Calculated properties

Compound; Space group; Case; Method; Remark; Result; lab value
3C-SiC; F-43m; at 2 GPa; PBEsol+D3(BJ); -; static k value 10.3; SiC (3C, F-43m) at ambient pressure: static permittivity 9.7 (300 K)
AlB5N6; Amm2; -; r²SCAN+rVV10; doubtful: it includes the strain energy of another functional's geometry; enthalpy of formation -1.18 eV per atom; -
TiPtS4; C2/m; on the lattice of ZrPtS4; r²SCAN; -; effective mass of electrons 0.53 m_0; -
CsPbClBr2; P4/mmm; -; LDA; -; atomic volume 36.9 Å3/atom; -
CuCoNi2Al4; Pmmm; -2% strain applied along the [010] axis; GGA-PBEsol; -; "longest Cu–X distance (X = first-shell neighbor) 2.520 angstrom; average lateral strain 0.814 %"; -
PdCo3; Cmmm; -; RPBE; -; computed energy band gap 0.00 eV; -
RuPt; P-6m2; external pressure of 2 GPa; r²SCAN; -; atomic volume 14.4 Å3/atom; -
Sr2CaHf2O7; I4mm; external pressure of 3 GPa; r²SCAN; -; effective mass of electrons 0.52 m_0; -
ZrTaC2; R-3m; -; vdW-DF2; -; enthalpy of formation -0.84 eV per atom; -
stannite-type Cu2MnSnS4; -; -; RPBE; -; atomic volume 21.9 Å3/atom; -
GaYSb2; P3m1; -; r²SCAN; -; enthalpy of formation -0.41 eV per atom; -
ordered W0.25Mo0.75S2; -; nanosheet, +1.5% uniaxial strain along the shortest lattice vector; GFN1-xTB (tight binding); -; computed smallest valence-to-conduction band gap at the same k-point 1.496 eV; -
NbO2; -; sheet; GGA-PBE; -; workfunction 5.38 eV; -
YLuF6; P2/m; -; GGA-PBE; doubtful: it includes the strain energy of another functional's geometry; enthalpy of formation -4.02 eV per atom; -
In2Ga3NAs4; R3m; -; GGA-PBE; -; atomic volume 23.8 Å3/atom; -
PbSb2O6-type CaSb2O6; -; +2.25% strain applied along the [1-100] axis; GGA-PBEsol; -; "lowest ω_opt(Γ) (< 0 if imaginary) 136.8 cm^-1; average electronic part of the relative permittivity 3.645; orientationally averaged refractive index in the long-wavelength limit 1.909"; -
BaAl2HfO6; P4/mmm; -; PET-OMat-S (machine-learned potential); -; atomic volume 10.7 Å3/atom; -
PdPtGe; Amm2; [010]–[001] shear strain: +1.8%; LAK; -; computed energy band gap 0.00 eV; -
ordered AgCl0.25I0.75; P3m1; +2% strain applied along the [11-20] axis; LDA; -; computed smallest valence-to-conduction band gap at the same k-point 0.853 eV; -
BiInO3; Pnma; -; HSE06@PBE; -; computed smallest valence-to-conduction band gap at the same k-point 3.576 eV; -
La2CoAlO6; P4/mmm; -; GGA-PBE; -; magnetic moment 0.12 Bohr magnetons per atom; -
cubic perovskite PbSnO3; -; -; MS2; -; effective mass of electrons 0.26 m_0; -
AlBNAs; P3m1; -; rVV10; -; density of states within about 0.2 eV of the Fermi energy 0.147 states/eV per atom; -
ordered MoS1.5Te0.5; P3m1; +4.5% strain applied along the [0001] axis; PBE+D3(BJ); -; "a-axis length 3.227 angstrom; lattice parameter c 25.99 angstrom; ρ_calc 5.889 g/cm3; average nearest-neighbor distance ⟨dNN⟩ 2.461 angstrom; shortest Mo–neighbor distance in the first coordination shell 2.398 angstrom; longest Mo–X distance (X = first-shell neighbor) 2.708 angstrom"; -
BaGd; Pm-3m; under biaxial strain of +1% in the (001) plane; r²SCAN; -; magnetic moment 3.99 Bohr magnetons per atom; -
Sr2RuNbO6; I4/m; under biaxial strain of -1.5% in the (001) plane; MACE-MPA-0 (machine-learned potential); -; "energy difference ΔE with respect to the unstrained lattice 3.965 meV/atom; average in-plane stress (tensile positive) -3.366 GPa"; -
WGe2; I4/mmm; external pressure of 4.5 GPa; r²SCAN; -; atomic volume 14.7 Å3/atom; -
Sn4S2SeTe; C2/m; under biaxial strain of +1% in the (100) plane; GGA-PBE; -; atomic volume 28.1 Å3/atom; -
KFeTi2O6; P4/mmm; -; optB88-vdW; -; magnetic moment 0.50 Bohr magnetons per atom; -
ScAg2Mg; Fm-3m; -; WC; -; "density of states within about 0.2 eV of the Fermi energy 0.673 states/eV per atom; mean carrier speed at the Fermi energy 5.217 10⁵ m/s"; -
In6AlAs4Sb3; R3m; -; PET-OMat-S (machine-learned potential); without LO-TO splitting; highest phonon wavenumber at q = 0 (without LO–TO splitting) 302 cm^-1; -
WTiO4; Cmmm; +2.25% strain applied along the [001] axis; PET-OMAD-S (machine-learned potential); -; atomic volume 10.8 Å3/atom; -